Q: What does r²SCAN give for an O atom (bonded to 1 In and 2 Ga; 2.54 Å from the defect) at an O vacancy (charge +2; the missing O was bonded to 2 Ga and 1 Zn; nearest metals Zn at 2.8 Å, Ga at 3.0 Å, Ga at 3.1 Å, Ga at 3.1 Å and Zn at 3.1 Å) in amorphous InGaZnO4 of low density (5.24 g/cm³) (remark: such values missed their lab check; a learned potential made the glass; includes a lasting rearrangement of the glass)?
A: The electric quadrupole coupling constant C_Q of the O-17 nucleus is 4.18 MHz and the η (EFG) is 0.48.